DFT results

We ran DFT (LDA) on Ag2 La5 Sn1 [I4/mcm] and found that its density of states within about 0.4 eV of the Fermi level is 1.317 states/eV per atom.
When Ag1 Eu1 [Pnma] is calculated with N12, the density of states within about 0.4 eV of the Fermi level is 2.151 states/eV per atom, the spin polarisation near the Fermi level is 75.14 % and the largest spin moment on one atom is 6.688 μB.
We ran MN12-L on Ta3W2Al6 [Cmmm] and found that its density of states within about 0.4 eV of the Fermi level is 0.431 states/eV per atom.
When Ce1 P4 Rh4 Y3 [C2] (biaxially strained by +2% in the (001) plane, cell otherwise fixed) is calculated with DFT-PBEsol (remark: doubtful: the average over energy may be far from the value at the Fermi level itself, and can even change the other way), the density of states within about 0.4 eV of the Fermi level is 1.014 states/eV per atom.
When H8 Hf1 Sr2 [C2/m] is calculated with optB88-vdW, the density of states within about 0.4 eV of the Fermi level is 0.120 states/eV per atom.
We ran DFT-PBEsol on Ag1 Bi1 Mn1 [P4/nmm] and found that its density of states within about 0.4 eV of the Fermi level is 0.507 states/eV per atom, its highest zone-centre vibration of the computed cell is 198.7 cm⁻¹ and its largest spin moment on one atom is 3.689 μB.
When Ca1 Cu2 O3 [Pmmn] is calculated with DFT (LDA), the density of states within about 0.4 eV of the Fermi level is 0.286 states/eV per atom.
When IrPtNi4Al6 [I4mm] is calculated with OFR2, the density of states within about 0.4 eV of the Fermi level is 0.430 states/eV per atom.
We ran AM05 on Hf1 Ni3 P4 Pd1 Ti2 [Pm] (ε_biax = +2% in the (001) plane) and found that its density of states within about 0.4 eV of the Fermi level is 0.406 states/eV per atom.
We ran DFT (LDA) on TiMoIrO9 [P4mm] and found that its density of states within about 0.4 eV of the Fermi level is 0.491 states/eV per atom, its spin polarisation near the Fermi level is 5.56 % and its largest spin moment on one atom is 0.376 μB.
We ran WC on Al5 Ti6 V1 [P2/m] and found that its density of states within about 0.4 eV of the Fermi level is 0.938 states/eV per atom.
When BaCu3O4 [Pm-3n] is calculated with DFT-PBEsol, the density of states within about 0.4 eV of the Fermi level is 0.662 states/eV per atom.
When Ga1 Se2 Y3 [Immm] is calculated with DFT-PBEsol (remark: doubtful: it relaxed to a cell whose proportions differ from the given one's by over 8%), the density of states within about 0.4 eV of the Fermi level is 0.274 states/eV per atom.
We ran r2SCAN+D3(BJ) on Nb1 S5 Se3 Sn2 Ti1 [Pm] and found that its density of states within about 0.4 eV of the Fermi level is 0.238 states/eV per atom.
When Mo1 Nb2 Se8 W1 [Pm] (ε_biax = -2% in the (001) plane) is calculated with DFT (LDA) (remark: doubtful: the cells may differ in a second way, such as a distortion that only some of them made, so their differences needn't come from the stated change), the density of states within about 0.4 eV of the Fermi level is 0.434 states/eV per atom.
When Ge3Sc2Se3Te3 [R3m] is calculated with DFT-HSE06, the density of states within about 0.4 eV of the Fermi level is 0.127 states/eV per atom.